Computed values

- Mo Σ7 (321)[-111] symmetric tilt GB (bcc) containing Ga, 1 solute atom per 0.93 nm²: PBEsol (remark: the same calculation in r2SCAN missed its lab check) E_seg at the most favorable segregation site, relative to a substitutional site in bulk Mo (negative if bound) -0.62 eV